First-principles data

ordered LaZn1.5Hg1.5Si in No. 5 was studied in AM05, where its density of states within about 0.4 eV of the Fermi level equals 0.300 states/eV per atom.
ordered Ti3RuZn0.5Cd1.5 in No. 107 was studied in r2SCAN, where its density of states within about 0.4 eV of the Fermi level equals 0.801 states/eV per atom, its shear modulus (Hill average) equals 53.45 GPa, its Young's modulus (Hill average) equals 141.4 GPa, its highest zone-centre vibration of the computed cell equals 292.6 cm⁻¹, its energy of mixing from Ti3RuZn2 and Ti3RuCd2 in the P4/mmm structure equals 34.25 meV/atom and its Poisson's ratio (Hill average) equals 0.323.
MoNb3S5Se3 in No. 156 was studied in PBEsol+SOC, where its density of states within about 0.4 eV of the Fermi level equals 0.560 states/eV per atom.
NbRh2Al3 in P4/mmm was studied in r2SCAN, where its density of states within about 0.4 eV of the Fermi level equals 0.354 states/eV per atom.
Within WC, Au2AgZn intermetallic in No. 123 is found to have a density of states within about 0.4 eV of the Fermi level of 0.282 states/eV per atom.
Within LDA, CsCl-type AgSc is found to have a density of states within about 0.4 eV of the Fermi level of 1.004 states/eV per atom.
Within rev-vdW-DF2, CGe2LaW2 in No. 123 is found to have a density of states within about 0.4 eV of the Fermi level of 0.473 states/eV per atom.
Ta2NbV3Mn6 in Cmmm was studied in LDA, where its density of states within about 0.4 eV of the Fermi level equals 0.550 states/eV per atom.
Within LDA, Ni8AgAu intermetallic in No. 10 is found to have a density of states within about 0.4 eV of the Fermi level of 1.509 states/eV per atom, a spin polarisation near the Fermi level of -57.06 % and a largest spin moment on one atom of 0.629 μB.
Within r2SCAN+rVV10, Ge2P4Si in No. 227 is found to have a density of states within about 0.4 eV of the Fermi level of 0.437 states/eV per atom and an energy of mixing from Ge3P4 and Si3P4 in the Fd-3m structure of 44.38 meV/atom.
HfTi2V6Mn3 intermetallic in No. 71 (-3.6% (001) biaxial strain) was studied in r2SCAN+rVV10+SOC, where its density of states within about 0.4 eV of the Fermi level equals 0.958 states/eV per atom.
Within OFR2, TiVS4 (titanium vanadium sulfide) in No. 10 is found to have a density of states within about 0.4 eV of the Fermi level of 0.432 states/eV per atom, a spin polarisation near the Fermi level of 66.41 % and a largest spin moment on one atom of 1.056 μB.